Computed values

crystal  space group  functional  volume per atom [Å3/atom]
Ta2TiW2C5 (tantalum titanium tungsten carbide)  C2/m, #12  LDA  10.3